DFT results

At the r2SCAN meta-GGA level, Bi2ZnO6 (P42/mnm) shows an interband transition threshold of 0.69 eV, an αs (opaque sample) of 78 %, a daylight transmission at 10 nm thickness of 69 %, a hyperbolic bandwidth of 0.00 eV and an average interband ε₂ between 800 and 2500 nm of 2.0.

At the r2SCAN meta-GGA level, hexagonal DyZnTl (P6₃/mmc, no. 194) shows a DOS at EF of 0.46 per eV per atom.

According to r2SCAN+rVV10, Rb4Sc3UTe8 (R-3m) has an energy above the hull (EAH) of 13 meV per atom, a cohesive energy of 4.03 eV per atom, a D_calc of 5.14 g/cm3 and a formation energy E_f calculated with spin–orbit coupling (SOC) of -1.390 eV per atom.

According to r2SCAN meta-GGA, monoclinic Sr₃Rh₄Zn₂ (C2/m, no. 12) has a dNN(Rh–Rh) of 2.54 Å, a Rh–Zn nearest-neighbor distance of 2.57 Å and a Sr–Rh nearest-neighbor distance of 2.90 Å.

According to r2SCAN meta-GGA, tetragonal HfZr₂Ga₂ (P4/mbm, no. 127) (remark: metallic, and in good metals electrons carry most of the heat) has a ratio of bulk modulus to shear modulus of 1.64, a longitudinal sound velocity vL of 5.11 km s⁻¹, a transverse sound velocity of 2.96 km s⁻¹, an average speed of sound of 3.29 km s⁻¹, a Debye temperature θD of 363 K and a minimum lattice contribution to the thermal conductivity of 0.84 W/m·K.

According to r2SCAN+SOC, monoclinic AgInI₂ (C2/m, no. 12) has a valence-band spin splitting of 0.00 meV, a valence-band spin-splitting coefficient α of 0.00 eV Å, a magnitude of the conduction-band spin splitting of 0.00 meV and a linear spin-splitting coefficient of the conduction band of 0.00 eV Å.

At the r2SCAN meta-GGA level, tetragonal TiMnPd₂ (I4/mmm, no. 139) shows an average net Bader charge per Ti atom of 1.43 e, an average net Bader charge per Mn atom of 0.59 e and an average net Bader charge per Pd atom of -1.01 e.

According to r2SCAN+U, monoclinic NiMnP₂O₇ (C2, no. 5) has a Bader volume averaged over Ni sites of 9.2 Å^3, a Bader volume averaged over Mn sites of 10.6 Å^3, a Bader volume averaged over P sites of 2.7 Å^3 and a Bader volume averaged over O sites of 13.6 Å^3.

According to r2SCAN+rVV10, monoclinic BaSnTe₃ (C2/m, no. 12) has a Bader volume averaged over Ba sites of 30.0 Å^3, a Bader volume averaged over Sn sites of 25.4 Å^3 and a Bader volume averaged over Te sites of 45.2 Å^3.

At the r2SCAN+U level, triclinic Cs₂BaPu₃O₁₂ (P1̄, no. 2) shows a Pu–O nearest-neighbor distance of 1.78 Å, a Ba–O nearest-neighbor distance of 2.79 Å and a Cs–O nearest-neighbor distance of 3.00 Å.

According to r2SCAN+rVV10, C7H15N3O5 (P21) has an effective mass of electrons at an angle of 10° to the crystallographic a axis of 4.3 m_0, an electron mass parallel to the b-axis of 13 m_0 and an electron effective mass at 10° from c* of 30 m_0.

At the r2SCAN meta-GGA level, tetragonal Sc₄Co₃Ga (P4/mmm, no. 123) shows an imaginary dielectric function ε2 (interband only) at 0.5 eV of 40, an imaginary dielectric function ε2 (interband only) at 0.75 eV of 21, an imaginary dielectric function ε2 (interband only) at 1 eV of 13, an imaginary dielectric function ε2 (interband only) at 1.25 eV of 14, an imaginary dielectric function ε2 (interband only) at 1.5 eV of 13 and an imaginary dielectric function ε2 (interband only) at 2 eV of 13.